formula & system & functional & result \\
\hline
the transition state of the gas-phase protolysis Sc(acac)3 + HI → Sc(acac)2I + Hacac & singlet path, step 2 of 2; Hacac: acetylacetone (enol), acac: acetylacetonate & ωB97X-D3(BJ) & separation of the hydrogen and oxygen atoms between which the reaction forms a bond 1.05 Å; H-O MBO (bond formed on reaction) 0.68 \\
transition state for the gas-phase silylation reaction Ta(CH$_3$O)$_5$ + SiH$_4$ → Ta(CH$_3$O)$_4$(SiH$_3$) + CH$_3$OH & singlet path & ωB97X-D3(BJ) & r_H–O (forming bond) 1.22 Å; Mayer bond order (MBO) of the H–O bond being formed 0.43 \\